DFT results

| Formula | Space group | System | Functional | Remark | Result | measured |
|---|---|---|---|---|---|---|
| orthorhombic NaIn | Pmmn | lattice fixed to that of NaCd | DFT-PBEsol | - | N(E) within ~0.2 eV of EF 0.346 states/eV per atom | - |
| WMoSi4 | Cmmm | -3% biaxial strain in the (100) plane | DFT (LDA) | - | N(E) within ~0.2 eV of EF 0.074 states/eV per atom; ΔE vs. the undeformed cell 48.87 meV per atom; average in-plane stress (σxx + σyy)/2 (tensile > 0) -21.32 GPa | - |
| trigonal HfZrVN3 | P3m1 | - | DFT-r2SCAN | doubtful | N(E) within ~0.2 eV of EF 0.499 states/eV per atom | - |
| rock-salt SnSb | Fm-3m | +1% uniaxial strain along [111] | DFT-r2SCAN | doubtful: the k-mesh, or the interpolation on it, may be too coarse | N(E) within ~0.2 eV of EF 0.399 states/eV per atom; avg. Fermi velocity vF 14.22 10⁵ m/s | - |
| AlB3N3Sb | Pmm2 | - | PBE+D2 | doubtful | N(E) within ~0.2 eV of EF 0.198 states/eV per atom | - |
| L21 MnNi2Sn | - | - | DFT-PBE | - | N(E) within ~0.2 eV of EF 0.655 states/eV per atom; avg. Fermi velocity vF 4.511 10⁵ m/s; spin polarization around the Fermi energy -26.71 %; GH 36.10 GPa; Hill-averaged Young's modulus 99.79 GPa; C11 153.7 GPa | - |
| NiB | Cmcm | +0.75% uniaxial strain along [001] | WC | - | N(E) within ~0.2 eV of EF 0.283 states/eV per atom; avg. Fermi velocity vF 4.832 10⁵ m/s | - |
| monoclinic PdAg2Cu3Sn2 | Pm | ε_[100] = -2.4%, uniaxial | DFT-PBE | - | N(E) within ~0.2 eV of EF 0.324 states/eV per atom; uniaxial stress σ (positive in tension) -1.788 GPa | - |
| RuNbO4 | Cmmm | on the lattice of VNbO4 | DFT-PBEsol | - | N(E) within ~0.2 eV of EF 0.541 states/eV per atom; spin polarization around the Fermi energy -33.46 %; largest local magnetic moment (spin contribution) 0.679 μ_B | - |
| tetragonal Cr4MnFeB4 | P4/m | ε_[001] = -0.75%, uniaxial | DFT-PBEsol | - | N(E) within ~0.2 eV of EF 0.760 states/eV per atom; spin polarization around the Fermi energy 0.53 %; largest local magnetic moment (spin contribution) 1.456 μ_B; ΔE vs. the undeformed cell 0.548 meV per atom; uniaxial stress σ (positive in tension) -2.770 GPa | - |
| Ti2Te3S | - | 2D slab, biaxial in-plane strain ε = -3% | DFT-PBE | - | N(E) within ~0.2 eV of EF 0.712 states/eV per atom | - |
| Ga5Bi | R-3m | - | DFT-PBEsol | - | N(E) within ~0.2 eV of EF 0.419 states/eV per atom | - |
| trigonal FeCoPt | P3m1 | - | DFT-PBEsol | doubtful | N(E) within ~0.2 eV of EF 1.186 states/eV per atom; spin polarization around the Fermi energy -65.28 % | - |
| hexagonal InAl3C3 | P-6m2 | - | DFT-PBE | - | N(E) within ~0.2 eV of EF 0.268 states/eV per atom | - |
| NiAs-type CrAs | P63/mmc | - | DFT-r2SCAN | - | N(E) within ~0.2 eV of EF 0.489 states/eV per atom; spin polarization around the Fermi energy 42.60 %; largest local magnetic moment (spin contribution) 2.896 μ_B | CrAs (MnP type, Pnma): ordered moment = 1.67 μB (for Cr, double-helix order) |
| cubic iron | Im-3m | Fmmm input geometry | DFT-PBEsol | - | N(E) within ~0.2 eV of EF 0.942 states/eV per atom; avg. Fermi velocity vF 4.115 10⁵ m/s; spin polarization around the Fermi energy 46.30 %; largest local magnetic moment (spin contribution) 2.125 μ_B; E − E_bcc -2.96 meV per atom | ordered moment = 2.2 μB (bcc, for Fe, 0 K, neutron diffraction) |